Computed values

Ga2Ta5C3 in R-3m
functional: DFT (r2SCAN)
ε2 at 3 eV excluding the intraband (Drude) term: 17
ε2 at 5 eV excluding the intraband (Drude) term: 10

Ru5Ta2B2P in P4/mbm
functional: DFT (r2SCAN)
ε2 at 3 eV excluding the intraband (Drude) term: 24
ε2 at 5 eV excluding the intraband (Drude) term: 17

Zn7AuCa2 in P-4m2
functional: DFT (r2SCAN)
ε2 at 0.5 eV excluding the intraband (Drude) term: 121
ε2 at 0.75 eV excluding the intraband (Drude) term: 56
ε2 at 1 eV excluding the intraband (Drude) term: 27
ε2 at 1.25 eV excluding the intraband (Drude) term: 19
ε2 at 1.5 eV excluding the intraband (Drude) term: 19
ε2 at 2 eV excluding the intraband (Drude) term: 9.1

RhZrLa in P4/nmm
functional: DFT (r2SCAN)
ε2 at 3 eV excluding the intraband (Drude) term: 15
ε2 at 5 eV excluding the intraband (Drude) term: 9.3

NiCoNb4 in I422
functional: DFT (r2SCAN)
ε2 at 0.5 eV excluding the intraband (Drude) term: 108
ε2 at 0.75 eV excluding the intraband (Drude) term: 74
ε2 at 1 eV excluding the intraband (Drude) term: 63
ε2 at 1.25 eV excluding the intraband (Drude) term: 47
ε2 at 1.5 eV excluding the intraband (Drude) term: 44
ε2 at 2 eV excluding the intraband (Drude) term: 29

Co4Mg3Si4 in I-43m
functional: DFT (r2SCAN)
ε2 at 0.5 eV excluding the intraband (Drude) term: 33
ε2 at 0.75 eV excluding the intraband (Drude) term: 22
ε2 at 1 eV excluding the intraband (Drude) term: 37
ε2 at 1.25 eV excluding the intraband (Drude) term: 18
ε2 at 1.5 eV excluding the intraband (Drude) term: 12
ε2 at 2 eV excluding the intraband (Drude) term: 11

RuSi in Pnma
functional: DFT (r2SCAN)
ε2 at 0.5 eV excluding the intraband (Drude) term: 20
ε2 at 0.75 eV excluding the intraband (Drude) term: 16
ε2 at 1 eV excluding the intraband (Drude) term: 14
ε2 at 1.25 eV excluding the intraband (Drude) term: 14
ε2 at 1.5 eV excluding the intraband (Drude) term: 17
ε2 at 2 eV excluding the intraband (Drude) term: 16

La2Rh4Ge3Bi in P-4m2
functional: DFT (r2SCAN)
ε2 at 3 eV excluding the intraband (Drude) term: 11
ε2 at 5 eV excluding the intraband (Drude) term: 9.6

Zn2RuLa5 in Pbam
functional: DFT (r2SCAN)
ε2 at 3 eV excluding the intraband (Drude) term: 11
ε2 at 5 eV excluding the intraband (Drude) term: 5.8

ordered Hf0.25Zr0.75Sb in R3
functional: DFT (r2SCAN)
ε2 at 3 eV excluding the intraband (Drude) term: 14
ε2 at 5 eV excluding the intraband (Drude) term: 13

Zn5Pt6Sc in Cmmm
functional: DFT (r2SCAN)
ε2 at 0.5 eV excluding the intraband (Drude) term: 51
ε2 at 0.75 eV excluding the intraband (Drude) term: 29
ε2 at 1 eV excluding the intraband (Drude) term: 26
ε2 at 1.25 eV excluding the intraband (Drude) term: 23
ε2 at 1.5 eV excluding the intraband (Drude) term: 18
ε2 at 2 eV excluding the intraband (Drude) term: 16

Sn5PtSe4 in I4/mmm
functional: r²SCAN+rVV10
ε2 at 3 eV excluding the intraband (Drude) term: 16
ε2 at 5 eV excluding the intraband (Drude) term: 5.6

Y5Ni2As in I4/mcm
functional: DFT (r2SCAN)
ε2 at 3 eV excluding the intraband (Drude) term: 10
ε2 at 5 eV excluding the intraband (Drude) term: 7.9

Fe2MgLa2 in Cmmm
functional: DFT (r2SCAN)
ε2 at 0.5 eV excluding the intraband (Drude) term: 42
ε2 at 0.75 eV excluding the intraband (Drude) term: 36
ε2 at 1 eV excluding the intraband (Drude) term: 35
ε2 at 1.25 eV excluding the intraband (Drude) term: 33
ε2 at 1.5 eV excluding the intraband (Drude) term: 26
ε2 at 2 eV excluding the intraband (Drude) term: 18

Ni4TaB2 in Cmmm
functional: DFT (r2SCAN)
ε2 at 0.5 eV excluding the intraband (Drude) term: 104
ε2 at 0.75 eV excluding the intraband (Drude) term: 63
ε2 at 1 eV excluding the intraband (Drude) term: 42
ε2 at 1.25 eV excluding the intraband (Drude) term: 30
ε2 at 1.5 eV excluding the intraband (Drude) term: 25
ε2 at 2 eV excluding the intraband (Drude) term: 22

Al11Y in I41/amd
functional: DFT (r2SCAN)
ε2 at 3 eV excluding the intraband (Drude) term: 9.8
ε2 at 5 eV excluding the intraband (Drude) term: 2.9

CoSc3 in Immm
functional: DFT (r2SCAN)
ε2 at 3 eV excluding the intraband (Drude) term: 13
ε2 at 5 eV excluding the intraband (Drude) term: 5.9

Ru2Mg2Ge in P4/mbm
functional: DFT (r2SCAN)
ε2 at 3 eV excluding the intraband (Drude) term: 14
ε2 at 5 eV excluding the intraband (Drude) term: 8.9

Y4NiCu3 in Pmm2
functional: DFT (r2SCAN)
ε2 at 3 eV excluding the intraband (Drude) term: 7.7
ε2 at 5 eV excluding the intraband (Drude) term: 5.3

Al2Ga4Mg3 in C2/m
functional: DFT (r2SCAN)
ε2 at 0.5 eV excluding the intraband (Drude) term: 41
ε2 at 0.75 eV excluding the intraband (Drude) term: 39
ε2 at 1 eV excluding the intraband (Drude) term: 38
ε2 at 1.25 eV excluding the intraband (Drude) term: 37
ε2 at 1.5 eV excluding the intraband (Drude) term: 30
ε2 at 2 eV excluding the intraband (Drude) term: 39

Ca3Ag2Ge4 in C2/m
functional: DFT (r2SCAN)
ε2 at 0.5 eV excluding the intraband (Drude) term: 35
ε2 at 0.75 eV excluding the intraband (Drude) term: 19
ε2 at 1 eV excluding the intraband (Drude) term: 17
ε2 at 1.25 eV excluding the intraband (Drude) term: 15
ε2 at 1.5 eV excluding the intraband (Drude) term: 17
ε2 at 2 eV excluding the intraband (Drude) term: 13

MnCrMoV in F-43m
functional: DFT (r2SCAN)
ε2 at 3 eV excluding the intraband (Drude) term: 31
ε2 at 5 eV excluding the intraband (Drude) term: 14

Zn2Au2Ba in I4/mmm
functional: DFT (r2SCAN)
ε2 at 3 eV excluding the intraband (Drude) term: 5.9
ε2 at 5 eV excluding the intraband (Drude) term: 4.9

Ag5PtLa6 in Cmmm
functional: DFT (r2SCAN)
ε2 at 0.5 eV excluding the intraband (Drude) term: 58
ε2 at 0.75 eV excluding the intraband (Drude) term: 33
ε2 at 1 eV excluding the intraband (Drude) term: 23
ε2 at 1.25 eV excluding the intraband (Drude) term: 17
ε2 at 1.5 eV excluding the intraband (Drude) term: 14
ε2 at 2 eV excluding the intraband (Drude) term: 12

InCuCa in P-62m
functional: DFT (r2SCAN)
ε2 at 0.5 eV excluding the intraband (Drude) term: 57
ε2 at 0.75 eV excluding the intraband (Drude) term: 51
ε2 at 1 eV excluding the intraband (Drude) term: 29
ε2 at 1.25 eV excluding the intraband (Drude) term: 19
ε2 at 1.5 eV excluding the intraband (Drude) term: 17
ε2 at 2 eV excluding the intraband (Drude) term: 15

RhNi2Hf3 in Cmmm
functional: DFT (r2SCAN)
ε2 at 0.5 eV excluding the intraband (Drude) term: 80
ε2 at 0.75 eV excluding the intraband (Drude) term: 51
ε2 at 1 eV excluding the intraband (Drude) term: 41
ε2 at 1.25 eV excluding the intraband (Drude) term: 25
ε2 at 1.5 eV excluding the intraband (Drude) term: 17
ε2 at 2 eV excluding the intraband (Drude) term: 12

GaInAu3Sb in P21/m
functional: DFT (r2SCAN)
ε2 at 0.5 eV excluding the intraband (Drude) term: 156
ε2 at 0.75 eV excluding the intraband (Drude) term: 91
ε2 at 1 eV excluding the intraband (Drude) term: 61
ε2 at 1.25 eV excluding the intraband (Drude) term: 48
ε2 at 1.5 eV excluding the intraband (Drude) term: 38
ε2 at 2 eV excluding the intraband (Drude) term: 21

ordered CaCu2In0.5Ga1.5 in P-4m2
functional: DFT (r2SCAN)
ε2 at 0.5 eV excluding the intraband (Drude) term: 94
ε2 at 0.75 eV excluding the intraband (Drude) term: 50
ε2 at 1 eV excluding the intraband (Drude) term: 32
ε2 at 1.25 eV excluding the intraband (Drude) term: 22
ε2 at 1.5 eV excluding the intraband (Drude) term: 21
ε2 at 2 eV excluding the intraband (Drude) term: 15

BiPt6Mg in P4/mmm
functional: DFT (r2SCAN)
ε2 at 3 eV excluding the intraband (Drude) term: 21
ε2 at 5 eV excluding the intraband (Drude) term: 6.6

Sr2Pd3Ga2 in C2/m
functional: DFT (r2SCAN)
ε2 at 0.5 eV excluding the intraband (Drude) term: 43
ε2 at 0.75 eV excluding the intraband (Drude) term: 36
ε2 at 1 eV excluding the intraband (Drude) term: 31
ε2 at 1.25 eV excluding the intraband (Drude) term: 20
ε2 at 1.5 eV excluding the intraband (Drude) term: 15
ε2 at 2 eV excluding the intraband (Drude) term: 9.1

Zn9Mg2Ba in R-3m
functional: DFT (r2SCAN)
ε2 at 0.5 eV excluding the intraband (Drude) term: 101
ε2 at 0.75 eV excluding the intraband (Drude) term: 77
ε2 at 1 eV excluding the intraband (Drude) term: 66
ε2 at 1.25 eV excluding the intraband (Drude) term: 53
ε2 at 1.5 eV excluding the intraband (Drude) term: 42
ε2 at 2 eV excluding the intraband (Drude) term: 38

NbNi4Cu in F-43m
functional: DFT (r2SCAN)
ε2 at 3 eV excluding the intraband (Drude) term: 19
ε2 at 5 eV excluding the intraband (Drude) term: 8.5